Calculated properties

When AlCuAg [P3m1, trigonal] is calculated with PBE, the density of states within about 0.2 eV of the Fermi level is 0.297 states/eV per atom and the mean Fermi velocity is 9.440 10⁵ m/s.
When a film, in (110) orientation, of PbInTe₂ (about 13 Å thick ({100} on the underlying cubic axes)) is calculated with PBE (remark: doubtful), the density of states within about 0.2 eV of the Fermi level is 0.350 states/eV per atom.
We ran LDA on the (11-20) face of manganese bismuth (MnBi) [P6₃/mmc, hexagonal] (4.1 Å film) (remark: doubtful) and found that its density of states within about 0.2 eV of the Fermi level is 0.682 states/eV per atom.
When the (110) surface of HfTiGe2Si2 [F222] (4.3 Å film) is calculated with PBEsol, the density of states within about 0.2 eV of the Fermi level is 0.641 states/eV per atom.
When 1T-titanium ditelluride [P-3m1, trigonal] is calculated with vdW-DF-cx, the density of states within about 0.2 eV of the Fermi level is 0.474 states/eV per atom and the mean Fermi velocity is 4.563 10⁵ m/s.
When a nanosheet of TiHf₃Se₈ [C2/m, monoclinic] (2 layers) is calculated with LDA (remark: doubtful), the density of states within about 0.2 eV of the Fermi level is 0.121 states/eV per atom.
When NiCo₂Si₆ [P-3m1, trigonal] is calculated with LDA, the density of states within about 0.2 eV of the Fermi level is 0.224 states/eV per atom.
When a film, in (0001) orientation, of indium (In) (about 14 Å thick, with Cu for the outermost In) is calculated with LDA (remark: doubtful), the density of states within about 0.2 eV of the Fermi level is 0.371 states/eV per atom.
We ran PBEsol on the (1 1 1) face of fcc palladium (6.7 Å film) and found that its density of states within about 0.2 eV of the Fermi level is 2.419 states/eV per atom.
We ran LDA on the (1 0 0) face of Ti₈CN₃ [Cmmm, orthorhombic] (3.5 Å film) and found that its density of states within about 0.2 eV of the Fermi level is 0.988 states/eV per atom.
When the (111) surface of NiSi2 [Fm-3m] (6.3 Å film) is calculated with LDA, the density of states within about 0.2 eV of the Fermi level is 0.462 states/eV per atom.
When Al₄C₂Si [R-3m, rhombohedral] is calculated with PBE, the density of states within about 0.2 eV of the Fermi level is 0.234 states/eV per atom.
We ran PW91 on the (1 0 0) face of Ni₂HfSi₂ [I4/mmm, tetragonal] (7.4 Å film) and found that its density of states within about 0.2 eV of the Fermi level is 0.828 states/eV per atom.
When the (11-20) surface of NiFe [P-6m2] (7.5 Å film) is calculated with PBE, the density of states within about 0.2 eV of the Fermi level is 1.103 states/eV per atom, the spin polarisation near the Fermi level is -66.07 % and the largest spin moment on one atom is 2.949 μB.
We ran r²SCAN on Ta₂AsP [Imm2, orthorhombic] and found that its density of states within about 0.2 eV of the Fermi level is 0.127 states/eV per atom.
When the (1 1 0) face of AlFeCo₂ [P4/mmm, tetragonal] (8.1 Å film) is calculated with rVV10, the density of states within about 0.2 eV of the Fermi level is 0.626 states/eV per atom, the spin polarisation near the Fermi level is -29.28 % and the largest spin moment on one atom is 2.809 μB.